[PBE0-D3(BJ)/SMD//B3LYP-D4] cleavage of the Ga–O bond by aqueous OH⁻ in the Ga(OH)F(H2O)-OGa(OH)2(H2O) cluster model of Ga2O3, 3 additional explicit water molecules, 1 M etchant, hydrolysis (remark: this method missed its lab check; the metal has fewer neighbors than in many solids, so may react far more easily than its film; the metal may hold too few waters; ωB97M-V's barriers on metals are below measured ones; forms with a further bridge, which can be much lower, were left out): Gibbs energy barrier at 25 °C (largest rise from the reactants or any minimum reached first) = 25.6 kJ/mol, log10 of the Eyring rate per bond in s⁻¹ (25 °C, 1 mol/L of etchant) = 8.3
[DLPNO-CCSD(T)/CBS//B3LYP-D4 plus ωB97M-V/SMD solvation] aqueous cleavage of the Si-H bond of Si(BH3⁻)(SiH3)(OH)-H (a cluster model of silicon with boron) by F⁻, 3 extra explicit H2O, [etchant] = 1 M, associative alternative to the lowest pathway found (remark: this method missed its lab check; continuum solvation is poor at so high a charge): Gibbs energy barrier at 25 °C (largest rise from the reactants or any minimum reached first) = 117.2 kJ/mol
[ωB97M-V/C-PCM//B3LYP-D4] the aqueous cleavage of the Si-P bond of SiH2(OH)-PH2 (a cluster model of phosphorus-doped silicon) by water, 3 further explicit waters, in pure water, associative path (remark: this method missed its lab check): Gibbs energy barrier at 25 °C (largest rise from the reactants or any minimum reached first) = 107.5 kJ/mol, log10 of the Eyring rate per bond in s⁻¹ (25 °C, in pure water) = -6.0
[r2SCAN-D4/SMD//B3LYP-D4] aqueous oxidation of the Ge-Ge bond of Ge(GeH3)(SiH3)(OH)-GeH3 (a cluster model of SiGe) by HO2⁻, with 3 more explicit water molecules and 1 mol dm⁻³ etchant, oxidation in more than one step, not the most favourable route found (remark: this method missed its lab check; rough, as a constrained structure stands in for a saddle; ωB97M-V's barriers for Ge and SiGe are far above those from measured etch rates): Gibbs energy barrier at 25 °C (largest rise from the reactants or any minimum reached first) = 37.8 kJ/mol
[ωB97M-V/C-PCM//B3LYP-D4] aqueous cleavage of the In-N bond of [In(OH)3-NH2]⁻ (a cluster model of InN in an alkali) by water, hydrolysis pathway, in pure water, 3 extra water molecules treated explicitly (remark: this method missed its lab check; the metal has fewer neighbors than in many solids, so may react far more easily than its film; the metal may hold too few waters; ωB97M-V's barriers on metals are below measured ones): Gibbs energy barrier at 25 °C (largest rise from the reactants or any minimum reached first) = 24.8 kJ/mol, log10 of the Eyring rate per bond in s⁻¹ (25 °C, in pure water) = 8.5
[PBE0-D3(BJ)/SMD//B3LYP-D4] H3PO4-mediated hydrolytic scission of the Si–O bond in aqueous Si(OH)3-OZr(OH)3 (a molecular model of zirconium silicate), 1 M etchant, 3 more waters treated explicitly, associative channel (remark: this method missed its lab check; the metal has fewer neighbors than in many solids, so may react far more easily than its film; the metal may hold too few waters; forms with a further bridge, which can be much lower, were left out): Gibbs energy barrier at 25 °C (largest rise from the reactants or any minimum reached first) = 88.8 kJ/mol, log10 of the Eyring rate per bond in s⁻¹ (25 °C, 1 mol/L of etchant) = -2.8
[ωB97M-V/C-PCM//B3LYP-D4] Si-N cleavage reaction in the SiN_x wet etch by aqueous HF (model cluster Si(NHSiH3)F2-NHSiH3), 3 extra explicit H2O, [etchant] = 1 M, associative alternative to the lowest pathway found (remark: this method missed its lab check; ωB97M-V's Si-N barriers are far below those from measured etch rates): Gibbs energy barrier at 25 °C (largest rise from the reactants or any minimum reached first) = 48.0 kJ/mol
[PBE0-D3(BJ)/SMD//B3LYP-D4] breaking of the Ge-Si bond in a cluster model of SiGe, Ge(SiH3)(OH)2-SiH3, on reaction with HF in the aqueous phase, 1 M etchant, 3 more waters treated explicitly, associative channel (remark: this method missed its lab check; ωB97M-V's barriers for Ge and SiGe are far above those from measured etch rates): Gibbs energy barrier at 25 °C (largest rise from the reactants or any minimum reached first) = 145.5 kJ/mol, log10 of the Eyring rate per bond in s⁻¹ (25 °C, 1 mol/L of etchant) = -12.7
[ωB97M-V/C-PCM//B3LYP-D4] aqueous Si–N hydrolysis assisted by H3PO4 at the Si(OH)-NH corner site of a Si4(NH)6 cage cluster model of silicon nitride with the remaining corners capped by H, 3 extra explicit H2O, [etchant] = 1 M, associative alternative to the lowest pathway found (remark: this method missed its lab check; ωB97M-V's Si-N barriers are far below those from measured etch rates): Gibbs energy barrier at 25 °C (largest rise from the reactants or any minimum reached first) = 29.9 kJ/mol
[ωB97M-V/C-PCM//B3LYP-D4] HF-aided reaction of Si(NH2)3-N(SiH3)2 (SiN cluster model) with liquid water to break the Si-N bond, 1 M etchant, 3 more waters treated explicitly, associative channel (remark: this method missed its lab check; probably overstates the barrier, as another protonated group would leave first; ωB97M-V's Si-N barriers are far below those from measured etch rates): Gibbs energy barrier at 25 °C (largest rise from the reactants or any minimum reached first) = 94.0 kJ/mol, log10 of the Eyring rate per bond in s⁻¹ (25 °C, 1 mol/L of etchant) = -3.7
[ωB97M-V/SMD//B3LYP-D4] water-induced rupture of the Ge–Ge bond in the model SiGe cluster Ge(SiH3)2(OH)-GeH3 in aqueous medium, extra explicit H2O: 3, medium: pure water, mechanism: direct with no adduct, not the lowest path found (remark: this method missed its lab check; the vibrations don't confirm a saddle; ωB97M-V's barriers for Ge and SiGe are far above those from measured etch rates): Gibbs energy barrier at 25 °C (largest rise from the reactants or any minimum reached first) = 145.3 kJ/mol
[PBE0-D3(BJ)/SMD//B3LYP-D4] Ge–H oxidation reaction between the germanium model cluster Ge(GeH3)2(OH)-H and H2O2 in water, one-step oxidation pathway at c_etchant = 1 M, model with 3 additional explicit H₂O (remark: this method missed its lab check; B3LYP-D4 and ωB97M-V disagree, so the saddle may be misplaced; ωB97M-V's barriers for Ge and SiGe are far above those from measured etch rates): Gibbs energy barrier at 25 °C (largest rise from the reactants or any minimum reached first) = 119.5 kJ/mol, log10 of the Eyring rate per bond in s⁻¹ (25 °C, 1 mol/L of etchant) = -8.1
[ωB97M-V/SMD//B3LYP-D4] the aqueous cleavage of the Hf-O bond of Hf(OH)3-OHf(OH)3 (a cluster model of HfO2) by water (helped by NH3), 3 further explicit waters, etchant at 1 mol/L, hydrolysis (remark: this method missed its lab check; the metal has fewer neighbors than in many solids, so may react far more easily than its film; the metal may hold too few waters; ωB97M-V's barriers on metals are below measured ones; forms with a further bridge, which can be much lower, were left out): Gibbs energy barrier at 25 °C (largest rise from the reactants or any minimum reached first) = 58.7 kJ/mol, log10 of the Eyring rate per bond in s⁻¹ (25 °C, 1 mol/L of etchant) = 2.5
[LC-ωPBE-D3(BJ)/SMD//B3LYP-D4] the aqueous cleavage of the Si-N bond of Si(OSiH3)2(OH)-NHSiH3 (a cluster model of silicon oxynitride) by HF, 3 further explicit waters, etchant at 1 mol/L, an alternative to the lowest path found, associative path (remark: this method missed its lab check; ωB97M-V's Si-N barriers are far below those from measured etch rates): Gibbs energy barrier at 25 °C (largest rise from the reactants or any minimum reached first) = 59.1 kJ/mol
[ωB97M-V/SMD//B3LYP-D4] cleavage of the Si–O bond in the Ga silicate model cluster Si(OH)3-OGa(OH)2(H2O) by aqueous H3PO4, 1 M etchant, 3 more waters treated explicitly, associative channel (remark: this method missed its lab check; the metal has fewer neighbors than in many solids, so may react far more easily than its film; the metal may hold too few waters; forms with a further bridge, which can be much lower, were left out): Gibbs energy barrier at 25 °C (largest rise from the reactants or any minimum reached first) = 65.9 kJ/mol, log10 of the Eyring rate per bond in s⁻¹ (25 °C, 1 mol/L of etchant) = 1.2
[LC-ωPBE-D3(BJ)/SMD//B3LYP-D4] aqueous cleavage of the Si-O bond of Si(OH)3-OSO2OH (a cluster model of SiO2 in sulfuric acid) by OH⁻, 3 extra explicit H2O, [etchant] = 1 M, associative alternative to the lowest pathway found (remark: this method missed its lab check): Gibbs energy barrier at 25 °C (largest rise from the reactants or any minimum reached first) = 46.8 kJ/mol